With HSE06, we obtain for an O vacancy near the interface of Al2O3 on cation-terminated In0.5Ga0.5As(001) (5.8 Å into the amorphous Al2O3 from interface 2, the lower cation-terminated (001) face of In0.5Ga0.5As against Al2O3, at a site bonded to 3 Al) (remark: one site in one model; shallow levels aren't counted; a nearby site is lower; a lower state of another sort isn't counted; a lower structure may be missing) a defect charge q stable over the whole In0.5Ga0.5As bandgap of 2 e.